DFT results

TaNi3Cu3Ga in Pmmm, #47, -2.4% uniaxial strain along [100], other dimensions held by PET-OMat-S (machine-learned potential) → energy relative to the unstrained cell 4.654 meV/atom, uniaxial stress, positive in tension -5.033 GPa
BiGeSbTe4 in I-4m2, #119 by PET-OMAD-S (machine-learned potential) → formation energy -0.03 eV per atom
Sr2SnTiO6 in Fm-3m by DFT (LDA) (remark: doubtful: it includes the strain energy of another functional's geometry) → energy relative to the P4/mmm structure -9.77 meV/atom
Ni5Ga3 in Cmmm, #65, -1% uniaxial strain along [001] by PET-OMAD-S (machine-learned potential) → energy relative to the unstrained cell 0.515 meV/atom, uniaxial stress, positive in tension -1.448 GPa
TaW2MoN4 in Amm2, #38 by BLYP (remark: doubtful: it includes the strain energy of another functional's geometry) → formation energy -0.53 eV per atom
ordered Cd0.5Zn0.5Te in P-4m2, #115 by revTPSS → hole mass (harmonic mean over directions) 0.193 m_e
MnTiO3 in R3c by DFT-r2SCAN → theoretical smallest direct gap 1.669 eV
Sc2SbFeO6 in Cm, #8 by DFT (LDA) → net magnetic moment 0.50 μB per atom
ZrSi5N8 in I-4 by PET-OMAD-S (machine-learned potential) → volume 10.6 Å³ per atom
LiGaMo2O8 in P-1 by r2SCAN+SOC (remark: doubtful) → hole mass (harmonic mean over directions) 6.159 m_e
BeGeCTe in I212121, on the lattice of BeSnCTe by DFT-r2SCAN → mean distance to the nearest neighbour 2.195 Å, mean distance from the Ge site to its 2 nearest neighbours 2.112 Å
FeCoPt2 in F-43m, #216 by DFT-PBE → net magnetic moment 1.36 μB per atom